TiCu2Ga [Fm-3m], (110) surface, 6.3 Å film; r²SCAN+D3(BJ)-ATM; DOS near E$_{F}$ (about ±0.2 eV): 0.716 states/eV per atom
Ca3AgIn2 [P4/mmm], (110) surface, 13.1 Å film; rev-vdW-DF2 (remark: doubtful); DOS near E$_{F}$ (about ±0.2 eV): 0.585 states/eV per atom
TiAl$_{6}$ [C2/m], (1 0 0)-oriented surface, 14.2 Å thick film; DFT (LDA); DOS near E$_{F}$ (about ±0.2 eV): 0.583 states/eV per atom
BaIr$_{2}$B$_{2}$ [I4/mmm]; OFR2; DOS near E$_{F}$ (about ±0.2 eV): 0.249 states/eV per atom
AgCu$_{2}$Al$_{2}$ [P4/mbm], (1 0 0)-oriented surface, 10.7 Å thick film; DFT-HSE06; DOS near E$_{F}$ (about ±0.2 eV): 0.151 states/eV per atom
Mg$_{2}$Pt$_{4}$Pd$_{2}$B [I4/mmm], (1 0 1)-oriented surface, 4.6 Å thick film; v2-sregTM; DOS near E$_{F}$ (about ±0.2 eV): 0.689 states/eV per atom
InB$_{4}$Sb$_{5}$ [Imm2]; DFT-PBEsol; DOS near E$_{F}$ (about ±0.2 eV): 0.138 states/eV per atom
Ag$_{3}$Ga$_{2}$, (0001)-oriented film, approximately 11 Å thick; TM; DOS near E$_{F}$ (about ±0.2 eV): 0.276 states/eV per atom
ordered Hf$_{0.2}$Ti$_{0.8}$C [C2/m], (1 1 0)-oriented surface, 8.8 Å thick film; r²SCAN+SOC; DOS near E$_{F}$ (about ±0.2 eV): 0.189 states/eV per atom
NbAu$_{4}$, (0001)-oriented film, ~12 Å slab cut parallel to {111} of the cubic parent structure, with Ni occupying the outermost Au sites; DFT-r2SCAN; DOS near E$_{F}$ (about ±0.2 eV): 1.148 states/eV per atom; near-E$_{F}$ spin polarization: -58.55 %; maximum local spin moment: 0.935 Bohr magnetons
Mg$_{3}$Sc$_{4}$Rh [P4/mmm], (1 1 0)-oriented surface, 4.6 Å thick film; r²SCAN+D3(BJ)-ATM; DOS near E$_{F}$ (about ±0.2 eV): 0.910 states/eV per atom; maximum local spin moment: 0.006 Bohr magnetons
BaMgCu [P4/nmm]; SG4; DOS near E$_{F}$ (about ±0.2 eV): 0.770 states/eV per atom
Mg$_{3}$Sc$_{3}$Pd$_{2}$Au [P$\bar{6}$2m], (10$\bar{1}$0)-oriented surface, 12.4 Å thick film; r²SCAN+SOC; DOS near E$_{F}$ (about ±0.2 eV): 0.807 states/eV per atom
Fe$_{2}$PtNi [I4/mmm], (1 0 0)-oriented surface, 3.6 Å thick film; DFT-PBEsol; DOS near E$_{F}$ (about ±0.2 eV): 0.994 states/eV per atom; near-E$_{F}$ spin polarization: -62.36 %; maximum local spin moment: 2.973 Bohr magnetons
Ti6TaIn5 [Cmmm], (010) surface, 6.6 Å film; vdW-DF2; DOS near E$_{F}$ (about ±0.2 eV): 1.539 states/eV per atom
ScHfGe$_{4}$ [Amm2], (0 1 0)-oriented surface, 11.4 Å thick film; DFT-r2SCAN; DOS near E$_{F}$ (about ±0.2 eV): 0.465 states/eV per atom